Simulation summary

Crystal & Symmetry & Theory & Remark & ΔH$_{mix}$ relative to NbRuN (P4/nmm) and NbRuC (P4/nmm) [meV per atom] \\
\hline
Nb$_4$Ru$_4$C$_3$N & I4mm & GAM & doubtful: the cell and its end members may not have kept one structure & 0.458 \\